Task: estimate the DFT-LDA result for TlAuSe [Cmcm] (cell parameters taken from KAuSe) (remark: doubtful: it relaxed to a cell whose proportions differ from the given one's by over 8%).
Answer: calculated Eg 0.03 eV